Computed values

Crystal & Symmetry & System & Theory & Remark & Result \\
\hline
ALD surface step TiF* + H* → Ti* + HF* on the Si/Ti-terminated Ti5Si3(0001) slab & - & - & r2SCAN+rVV10//rev-vdW-DF2 & this method puts whole depositions too far uphill; run without spin, with rev-vdW-DF2's change with spin added; the program warned about an electronic state & reaction energy (each species adsorbed separately) 3.30 eV \\
HfZrO4 & Pc & Al on Zr's site next to Si on Hf's site, an ordered alloy, in its lowest form at each charge & HSE & not checked against measurements & lowest principal value of the elastic dipole (positive if it expands the crystal) (charge -1, Fermi level at the valence band top) -20.7 eV; middle principal value of the elastic dipole (positive if it expands the crystal) (charge -1, Fermi level at the valence band top) -7.0 eV; highest principal value of the elastic dipole (positive if it expands the crystal) (charge -1, Fermi level at the valence band top) 1.3 eV \\
interstitial H near the interface of amorphous ZrO2 on amorphous Al2O3 & - & 1.6 Å into the amorphous ZrO2 from interface 2, bonded to 1 O at charge +1, bonded to 2 Zr at charge -1 & HISS & one site in one model; its depth differs with its charge; the same calculation in HSE06 missed its lab check & transition level above valence band of amorphous ZrO2 (+1/-1) 4.12 eV \\
adsorbate-free α-Al2O3(1-102) & - & ordered monolayer of the phosphonic acid C12H27O3P (R-PO(OH)2 → RPO3H* + H*, R = dodecyl, H* on a surface anion), grafting density 2.74 molecules/nm², 2 per simulation cell & rev-vdW-DF2 & this kind of calculation missed its lab check; such tilts were far too large; protons moved, so the layer isn't quite the equation's product & mean tilt of the tails from the surface normal 60.5 degrees \\
amorphous mixed oxide of indium, gallium and zinc in the atomic proportions 2:1:3 & - & random O atom, without defects & r2SCAN with half a core hole & such values missed their lab check; a learned potential made the glass & onset of the O K-edge absorption (where the cross-section reaches 0.25 Mb, with 1 eV broadening, calibrated to ZnO's measured peak, mean over the 5 sites where it's bonded to 2 In, 1 Ga and 1 Zn) 532.04 eV; onset of the O K-edge absorption (where the cross-section reaches 0.25 Mb, with 1 eV broadening, calibrated to ZnO's measured peak, mean over the 8 sites where it's bonded to 2 In and 2 Zn) 531.52 eV; onset of the O K-edge absorption (where the cross-section reaches 0.25 Mb, with 1 eV broadening, calibrated to ZnO's measured peak, mean over the 6 sites where it's bonded to 3 In and 1 Zn) 531.56 eV; onset of the O K-edge absorption (where the cross-section reaches 0.25 Mb, with 1 eV broadening, calibrated to ZnO's measured peak, mean over the 4 sites where it's bonded to 1 In, 1 Ga and 1 Zn) 531.82 eV; onset of the O K-edge absorption (where the cross-section reaches 0.25 Mb, with 1 eV broadening, calibrated to ZnO's measured peak, mean over the 11 sites where it's bonded to 1 In, 1 Ga and 2 Zn) 532.33 eV; onset of the O K-edge absorption (where the cross-section reaches 0.25 Mb, with 1 eV broadening, calibrated to ZnO's measured peak, mean over the 4 sites where it's bonded to 1 In and 3 Zn) 531.70 eV \\
breaking of the Nb-O bond in a cluster model of Nb2O5, NbO(OH)2-ONbO(OH)2, by aqueous H2O2 along a pathway that preserves the latter's O-O bond & - & 3 added explicit waters, c(etchant) = 1 mol/L, via initial addition of the new group to the metal & ωB97M-V/SMD//B3LYP-D4 & this method missed its lab check; another path, with a much lower barrier, may be taken instead; rough, as its top isn't a saddle; the metal has fewer neighbors than in many solids, so may react far more easily than its film; the metal may hold too few waters; ωB97M-V's barriers on metals are below measured ones; forms with a further bridge, which can be much lower, were left out & Gibbs energy barrier at 25 °C (largest rise from the reactants or any minimum reached first) 36.4 kJ/mol; log10 of the Eyring rate per bond in s⁻¹ (25 °C, 1 mol/L of etchant) 6.4 \\
RuO2 & No. 136 & diffusion of interstitial Ar, [001] direction (fastest transport), Ar partial pressure 1 bar, extrapolated from infinite dilution, compounds not considered & PBEsol + harmonic transition-state theory on rescaled r2SCAN geometries and vibrations & not checked against measurements; run without spin, though r2SCAN would give the crystal moments; the small cell strains the interstitial, raising its energy; reaching this path from the most stable site may cost more & log10 of the permeability in atoms/(m s) (100 °C) -104.5; log10 of the permeability in atoms/(m s) (400 °C) -51.5; log10 of the permeability in atoms/(m s) (800 °C) -27.0 \\
pristine tungsten (110) substrate & - & O atom (bonded to H, and to 3 W of the surface) of intact adsorbed OH, coverage = 0.88/nm2 & r2SCAN on r2SCAN+rVV10 geometries & - & Bader charge of O (ground state) -1.35 e; Bader charge of O (with the core hole, counting its charge) -0.92 e; adsorbate's gain of Bader electrons with the core hole (which overstates the charge transfer) 0.45 \\
monoclinic ZrO2 & No. 14 & Ti–Y complex (Ti_Zr–Y_Zr), charge state 0, total spin 1/2, approximate point group C1 & DD-PBE0 on HSE06 geometries & a lower, rearranged state exists & net spin on all the O atoms 1.04 electrons; net spin on all the Ti atoms -0.02 electrons; net spin on all the Y atoms 0.00 electrons; net spin on all the Zr atoms -0.03 electrons \\
reaction Hf(CH3O)(MeCp)2(CH3)(NH2)* + H* → Hf(CH3O)(MeCp)2(NH2)* + CH4* on Hf/N-terminated HfN(100) & - & - & rev-vdW-DF2 & a lower path, on which other bonds change too, may exist; further bonds break past the saddle & Hf-C distance in the transition state (breaking bond) 2.60 Å; C-H distance in the transition state (forming bond) 1.38 Å; magnitude of the transition state's imaginary frequency (rigid slab) 1088 cm-1; net Bader charge on the adsorbate in the transition state -1.13 e; zero-point correction to the forward barrier 0.00 eV \\
gaseous Si(CH2tBu)Cl3 & - & name: trichloro(neopentyl)silane & G0W0@ωB97X-D3(BJ)//ωB97X-D3(BJ) & - & binding energy of occupied level 7 (counted from the highest, with levels of like energy grouped) 12.7 eV; binding energy of occupied level 8 (counted from the highest, with levels of like energy grouped) 13.4 eV; binding energy of occupied level 9 (counted from the highest, with levels of like energy grouped) 14.2 eV; binding energy of occupied level 10 (counted from the highest, with levels of like energy grouped) 14.3 eV; binding energy of occupied level 11 (counted from the highest, with levels of like energy grouped) 14.5 eV; binding energy of occupied level 12 (counted from the highest, with levels of like energy grouped) 14.9 eV \\
antipolar orthorhombic Pbca ZrO2 with a scandium cation fraction of 12.5% and a compensating oxygen-vacancy concentration of 3.12% of O sites & - & epitaxially strained to the (111) plane of the polar phase at 0% biaxial strain, in its own lowest-energy orientation, single Zr28Sc4O62 SQS & DFT-LDA & not checked against measurements & shortest edge of the pseudocubic cell 4.986 Å; middle edge of the pseudocubic cell 5.057 Å; longest edge of the pseudocubic cell 5.171 Å \\
quartz (SiO2) & No. 154 & Ge–S complex (Ge_Si–S_O), charge -1, spin 1/2, about C1 symmetry, nucleus: O with 2 Si at 1.60 to 1.62 Å, 4.24 Å from the atom with the most spin & r2SCAN on HSE06 geometries & a lower, rearranged state exists; in a test radical the isotropic part was over 25% off the all-electron value & isotropic ¹⁷O hyperfine coupling a -7.92 MHz; axial ¹⁷O hyperfine coupling b (A∥ = a + 2b) -1.26 MHz \\
CoSi2(111) (Si/Co/Si trilayer termination) + 3.6 Br/nm² (adsorbed on the bare surface) & - & 1.10 nm² slab cell & r2SCAN+rVV10 & - & mean Bader charge before the modification (surface Co bonded to 1 Br of the added atoms) -1.02 e; mean Bader charge after the modification (surface Co bonded to 1 Br of the added atoms) -0.82 e; mean length of the intact back bonds to Si before the modification (surface Co bonded to 1 Br of the added atoms) 2.287 Å; mean length of the intact back bonds to Si after the modification (surface Co bonded to 1 Br of the added atoms) 2.317 Å \\
clean Cu2O(111) & - & surface O atom (bonded to H and Cu, and to Si of the adsorbate; donating an H bond to O; 1.1 Å above the adsorbate-free surface's top heavy atom) beside reacted SiHMe3 (split into C3H9Si (on O) and OH (with O from the slab, with no bond to the surface)), coverage = 0.81/nm2 & r2SCAN ΔSCF on r2SCAN+rVV10 geometries & its lab check passed, but had no case like this; another termination may be more stable; the surface is metastable, as it has a lower form; includes a rearrangement of the slab; other products may be lower & core-level O 1s binding energy (from the vacuum level of the adsorbate-free surface, calibrated to one measured line) 537.93 eV; core-level O 1s binding-energy shift (relative to the substrate's own line) 2.20 eV; initial-state part of the O 1s shift (relative to the substrate's own line) 0.50 eV; final-state (screening) part of the O 1s shift (relative to the substrate's own line) 1.70 eV \\
amorphous InGaZnO4 & - & O atom (bonded to 3 In and 1 Ga; 3.23 Å from the defect) at an O vacancy with one H 2.3 Å away (charge -1; as H on metal; the missing O was bonded to 3 In and 1 Ga; the metals nearest to the vacant site are In at 1.9 Å, In at 1.9 Å, Ga at 2.1 Å, In at 2.6 Å and Ga at 3.6 Å) & r²SCAN & not checked against measurements; a learned potential made the glass; it may ionize in a larger cell; metals trap two of the electrons, and in HSE06 such forms are almost never as stable as charge +1; without the cell's charged background, about 0.2 eV higher per unit of positive charge; with the core hole its sign may differ & initial-state O 1s binding-energy shift (relative to its element's mean in the defect-free film) -0.35 eV; initial-state O 1s binding-energy shift (relative to the same atom without the defect) -0.17 eV \\